{"compound": "bare W(110)", "system": "reaction MoCl5 → MoCl5* (between the inhibitors) at a full inhibitor layer of FC6H4NH2 (bound by FC6H4NH2 → C6H5NF* + ½ H2; 2.7 per nm²), 1.48 nm² cell, gas at 10 Pa", "method": "transition-state theory on optB88-vdW//r2SCAN+rVV10", "remark": "not checked against measurements; each molecule is taken to wait as the bound ion; from a constrained structure, not a true saddle; the adsorbed precursor is ionized, so this holds only at about one per cell; the inhibitors move aside, over an unknown barrier; the top may be a constrained point on the way into the layer; with estimated vibrations", "log10 of the net rate per site in s⁻¹, ignoring competing reactions (250 °C)": -8.7, "log10 of the net rate per site in s⁻¹, ignoring competing reactions (400 °C)": -5.5, "log10 of the net rate per site in s⁻¹, ignoring competing reactions (550 °C)": -4.7}
{"compound": "amorphous MoO3 with 4.1 OH per nm² (a model of molybdenum's native oxide), carrying the product of Ru(chd)(CO)3 → Ru(chd)(CO)2* + CO", "system": "reaction Ru(chd)(CO)2* + H2 → RuH(CO)2(chd·H)*, at a gas pressure of 10 Pa, in a 1.46 nm² simulation cell", "method": "transition-state theory on optB88-vdW//r2SCAN+rVV10", "remark": "not checked against measurements; its electronic state is in doubt; one patch of a glass that a learned potential made; the precursor's own reaction is doubtful; the product can fall back, so it assumes a further step that takes 1 s; with estimated vibrations", "log10 of the net rate per site in s⁻¹, ignoring competing reactions (150 °C)": -8.1, "log10 of the net rate per site in s⁻¹, ignoring competing reactions (250 °C)": -8.5, "log10 of the net rate per site in s⁻¹, ignoring competing reactions (350 °C)": -8.9, "log10 of the net rate per site in s⁻¹, ignoring competing reactions (450 °C)": -9.1}
{"compound": "amorphous SiO2 with a surface F density of 4.1 nm⁻²", "system": "reaction MoOCl4 → MoOCl3* + Cl*, at a gas pressure of 10 Pa, in a 1.45 nm² simulation cell", "method": "transition-state theory on optB88-vdW//r2SCAN+rVV10", "remark": "r2SCAN+rVV10 missed its lab check on sticking probabilities; one patch of a glass that a learned potential made; the slab has a lower form; with estimated vibrations", "log10 of the net rate per site in s⁻¹, ignoring competing reactions (150 °C)": -24.4, "log10 of the net rate per site in s⁻¹, ignoring competing reactions (250 °C)": -19.9, "log10 of the net rate per site in s⁻¹, ignoring competing reactions (350 °C)": -16.9, "log10 of the net rate per site in s⁻¹, ignoring competing reactions (450 °C)": -14.6}
{"compound": "bare C54-TiSi2(001)", "system": "reaction [C2H5O]* + MoCl5 → Cl* + [C2H5O]MoCl4 at a full inhibitor layer of ethanol (bound by EtOH → C2H5O* + H*; 5.1 per nm²), 1.57 nm² cell, gas at 10 Pa", "method": "transition-state theory on optB88-vdW//r2SCAN+rVV10", "remark": "not checked against measurements; an unconfirmed saddle; the adsorbed precursor is ionized, so this holds only at about one per cell; the separated products may be too high; the slab has a lower form; with estimated vibrations", "log10 of the net rate per site in s⁻¹, ignoring competing reactions (250 °C)": 2.4, "log10 of the net rate per site in s⁻¹, ignoring competing reactions (400 °C)": 1.5, "log10 of the net rate per site in s⁻¹, ignoring competing reactions (550 °C)": 0.8}
{"compound": "Ru (0001), bare", "system": "reaction Ru(tmm)(CO)3 → Ru(tmm)(CO)2* + CO* (Ru(tmm)(CO)3 = tricarbonyl(trimethylenemethane)ruthenium) at a full inhibitor layer of FC6H4NH2 (bound by FC6H4NH2 → C6H5NF* + ½ H2; 2.5 per nm²), less one molecule per cell,, at a gas pressure of 10 Pa, in a 1.57 nm² simulation cell", "method": "transition-state theory on r2SCAN+rVV10", "remark": "not checked against measurements; from a constrained structure, not a true saddle; the top may be a constrained point on the way into the layer; with estimated vibrations", "log10 of the net rate per site in s⁻¹, ignoring competing reactions (150 °C)": 2.6, "log10 of the net rate per site in s⁻¹, ignoring competing reactions (250 °C)": 1.9, "log10 of the net rate per site in s⁻¹, ignoring competing reactions (350 °C)": 1.5}
{"compound": "pristine TiN(100)", "system": "reaction [C4H9S]* + NiCp2 → C5H5* + [C4H9S]Ni(C5H5) (NiCp2 = bis(cyclopentadienyl)nickel) at a full inhibitor layer of butanethiol (bound by BuSH → C4H9S* + ½ H2; 5.6 per nm²), at a gas pressure of 10 Pa, in a 1.78 nm² simulation cell", "method": "transition-state theory on rev-vdW-DF2//r2SCAN+rVV10", "remark": "not checked against measurements; from a constrained structure, not a true saddle; the final products' energy is unknown; the reference layer relaxed to a lower form; with estimated vibrations", "log10 of the net rate per site in s⁻¹, ignoring competing reactions (150 °C)": -62.5, "log10 of the net rate per site in s⁻¹, ignoring competing reactions (250 °C)": -50.5, "log10 of the net rate per site in s⁻¹, ignoring competing reactions (350 °C)": -42.3}
{"compound": "amorphous HfO2 surface with an OH density of 6.7 nm⁻²", "system": "reaction O-H* + InCp → O-In* + CpH (InCp = (cyclopentadienyl)indium) at a full inhibitor layer of (dimethylamino)trimethylsilane (bound by SiMe3(NMe2) + H* → SiC3H9* + C2H7N; 2.5 per nm²), less one molecule per cell,, at a gas pressure of 10 Pa, in a 1.19 nm² simulation cell", "method": "transition-state theory on optB88-vdW//r2SCAN+rVV10", "remark": "not checked against measurements; one patch of a glass that a learned potential made; with estimated vibrations", "log10 of the net rate per site in s⁻¹, ignoring competing reactions (150 °C)": 2.6, "log10 of the net rate per site in s⁻¹, ignoring competing reactions (250 °C)": 2.2, "log10 of the net rate per site in s⁻¹, ignoring competing reactions (350 °C)": 2.0}
{"compound": "2×1-reconstructed Si(100) with both atoms of each dimer terminated by one H apiece", "system": "reaction Si-H* + Mo(NtBu)2(NMe2)2 → Si-Mo(NtBu)2(NMe2)* + HNMe2 (Mo(NtBu)2(NMe2)2 = bis(tert-butylimido)bis(dimethylamido)molybdenum), at a gas pressure of 10 Pa, in a 2.36 nm² simulation cell", "method": "transition-state theory on optB88-vdW//r2SCAN+rVV10", "remark": "r2SCAN+rVV10 missed its lab check on sticking probabilities; a higher saddle may lie on the way", "log10 of the net rate per site in s⁻¹, ignoring competing reactions (150 °C)": 0.3, "log10 of the net rate per site in s⁻¹, ignoring competing reactions (250 °C)": -0.2, "log10 of the net rate per site in s⁻¹, ignoring competing reactions (350 °C)": -0.6, "log10 of the net rate per site in s⁻¹, ignoring competing reactions (450 °C)": -0.8}
{"compound": "a-Si3N4 with 4.3 NH2/nm² and 4.3 NH/nm²", "system": "reaction [C2H3O2]* + MoCp2H2 → H* + [C2H3O2]MoH(C5H5)2 (MoCp2H2 = bis(cyclopentadienyl)dihydridomolybdenum) at a full inhibitor layer of acetic acid (bound by AcOH + NH2* → C2H3O2* + NH3; 4.3 per nm²), at a gas pressure of 10 Pa, in a 1.16 nm² simulation cell", "method": "transition-state theory on r2SCAN+rVV10", "remark": "not checked against measurements; its edge-sharing tetrahedra may be unusually reactive; one patch of a glass that a learned potential made; the slab has a lower form; with estimated vibrations", "log10 of the net rate per site in s⁻¹, ignoring competing reactions (150 °C)": -30.3, "log10 of the net rate per site in s⁻¹, ignoring competing reactions (250 °C)": -24.8, "log10 of the net rate per site in s⁻¹, ignoring competing reactions (350 °C)": -21.1}
{"compound": "Cu (111), bare", "system": "reaction [C6H6N]* + AlCl3 → Cl* + [C6H6N]AlCl2 at a full inhibitor layer of aniline (bound by aniline → C6H6N* + ½ H2; 5.4 per nm²), at a gas pressure of 10 Pa, in a 1.48 nm² simulation cell", "method": "transition-state theory on rev-vdW-DF2//r2SCAN+rVV10", "remark": "not checked against measurements; a lower path may exist; a surface atom is drawn up, over an unknown barrier; an inhibitor lifts off the surface, over an unknown barrier; from a constrained structure, not a true saddle; includes a rearrangement of the surface; the final products' energy is unknown; with estimated vibrations", "log10 of the net rate per site in s⁻¹, ignoring competing reactions (150 °C)": -22.2, "log10 of the net rate per site in s⁻¹, ignoring competing reactions (250 °C)": -17.8, "log10 of the net rate per site in s⁻¹, ignoring competing reactions (350 °C)": -14.8}
{"compound": "distorted cubic TaN(100), bare", "system": "reaction MoOCl4 → MoOCl3* + Cl*, at a gas pressure of 10 Pa, in a 1.54 nm² simulation cell", "method": "transition-state theory on r2SCAN+rVV10", "remark": "this method missed its lab check on sticking probabilities; a bond of the adsorbed molecule is much longer than in the gas; a structure isn't fully relaxed; other bonds change too; the ideal slab's distortion is peculiar to this cell", "log10 of the net rate per site in s⁻¹, ignoring competing reactions (150 °C)": 4.2, "log10 of the net rate per site in s⁻¹, ignoring competing reactions (250 °C)": 4.1, "log10 of the net rate per site in s⁻¹, ignoring competing reactions (350 °C)": 4.0, "log10 of the net rate per site in s⁻¹, ignoring competing reactions (450 °C)": 3.7}
{"compound": "amorphous Al2O3 surface with an OH density of 7.2 nm⁻²", "system": "reaction butanal → butanal* (bound by its C and its O, with one of the surface's OH pulled off it and onto the C in the product's settled form), at a gas pressure of 10 Pa, in a 1.11 nm² simulation cell", "method": "transition-state theory on rev-vdW-DF2//r2SCAN+rVV10", "remark": "this method missed its lab check on sticking probabilities; includes a surface proton's move; one patch of a glass that a learned potential made; the product can fall back, so it assumes a further step that takes 1 s; the slab has a lower form", "log10 of the net rate per site in s⁻¹, ignoring competing reactions (150 °C)": -6.9, "log10 of the net rate per site in s⁻¹, ignoring competing reactions (250 °C)": -7.7, "log10 of the net rate per site in s⁻¹, ignoring competing reactions (350 °C)": -8.8, "log10 of the net rate per site in s⁻¹, ignoring competing reactions (450 °C)": -9.7}
{"compound": "Mo (110), bare", "system": "reaction MoO2Cl2 → MoO2Cl2* (between the inhibitors) at a full inhibitor layer of CF3C2H4SH (bound by CF3C2H4SH → C3H4SF3* + ½ H2; 5.9 per nm²), at a gas pressure of 10 Pa, in a 1.54 nm² simulation cell", "method": "transition-state theory on rev-vdW-DF2//r2SCAN+rVV10", "remark": "not checked against measurements; from a constrained structure, not a true saddle; its electronic state is in doubt; other bonds change too; the inhibitors move aside, over an unknown barrier; the top may be a constrained point on the way into the layer; with estimated vibrations", "log10 of the net rate per site in s⁻¹, ignoring competing reactions (250 °C)": -32.7, "log10 of the net rate per site in s⁻¹, ignoring competing reactions (400 °C)": -25.5, "log10 of the net rate per site in s⁻¹, ignoring competing reactions (550 °C)": -20.9}
{"compound": "H-covered Si0.5Ge0.5(100)-(2×1) in which both atoms of every dimer carry one H each", "system": "reaction Si-H* + Hf(NEtMe)4 → Si-NEtMe* + HfH(NEtMe)3 (Hf(NEtMe)4 = tetrakis(ethylmethylamido)hafnium), at a gas pressure of 10 Pa, in a 1.22 nm² simulation cell", "method": "transition-state theory on rev-vdW-DF2//r2SCAN+rVV10", "remark": "this method missed its lab check on sticking probabilities; a lower path may exist; crowded by its periodic images; one random arrangement of the alloy; with estimated vibrations", "log10 of the net rate per site in s⁻¹, ignoring competing reactions (150 °C)": -5.2, "log10 of the net rate per site in s⁻¹, ignoring competing reactions (250 °C)": -4.7, "log10 of the net rate per site in s⁻¹, ignoring competing reactions (350 °C)": -4.4, "log10 of the net rate per site in s⁻¹, ignoring competing reactions (450 °C)": -4.1}
{"compound": "amorphous WO3 with 4.1 OH per nm² (a model of tungsten's native oxide), carrying the product of Ru(PhEt)(Et-chd) → Ru(PhEt)* + Et-chd", "system": "reaction Ru(PhEt)* + H2 → RuH(PhEt)* + H* (with that H on an atom that held the fragment), at a gas pressure of 10 Pa, in a 1.46 nm² simulation cell", "method": "transition-state theory on HSE06-D3(BJ)//r2SCAN+rVV10", "remark": "not checked against measurements; a lower path may exist; its electronic state is in doubt; one patch of a glass that a learned potential made; the precursor's own reaction is doubtful; the product can fall back, so it assumes a further step that takes 1 s", "log10 of the net rate per site in s⁻¹, ignoring competing reactions (150 °C)": -8.5, "log10 of the net rate per site in s⁻¹, ignoring competing reactions (250 °C)": -8.9, "log10 of the net rate per site in s⁻¹, ignoring competing reactions (350 °C)": -9.3, "log10 of the net rate per site in s⁻¹, ignoring competing reactions (450 °C)": -9.5}
{"compound": "clean (111) face of CoSi2 exposing a Si-Co-Si triple layer", "system": "reaction Hf(NMe2)4 → Hf(NMe2)3* + NMe2* (Hf(NMe2)4 = tetrakis(dimethylamido)hafnium) at a full inhibitor layer of butanethiol (bound by BuSH → C4H9S* + H*; 3.6 per nm²), at a gas pressure of 10 Pa, in a 1.10 nm² simulation cell", "method": "transition-state theory on rev-vdW-DF2//r2SCAN+rVV10", "remark": "not checked against measurements; a surface atom is drawn up, over an unknown barrier; from a constrained structure, not a true saddle; the final products' energy is unknown; with estimated vibrations", "log10 of the net rate per site in s⁻¹, ignoring competing reactions (150 °C)": -64.3, "log10 of the net rate per site in s⁻¹, ignoring competing reactions (250 °C)": -53.5, "log10 of the net rate per site in s⁻¹, ignoring competing reactions (350 °C)": -46.2}
{"compound": "Pt (111), bare", "system": "reaction C4H7O* → C4H6O + H* at a full inhibitor layer of butanal (bound by butanal → C4H7O* + ½ H2; 5.4 per nm²), surface cell area 1.67 nm²", "method": "transition-state theory on optB88-vdW//r2SCAN+rVV10", "remark": "r2SCAN+rVV10 missed its lab check on layers' densities and losses; other bonds change too; the loss may only thin the layer; the reference surface relaxed to a lower form", "log10 of the net rate per site in s⁻¹, ignoring competing reactions (150 °C)": -3.2, "log10 of the net rate per site in s⁻¹, ignoring competing reactions (250 °C)": 1.1, "log10 of the net rate per site in s⁻¹, ignoring competing reactions (350 °C)": 3.8, "log10 of the net rate per site in s⁻¹, ignoring competing reactions (450 °C)": 5.6}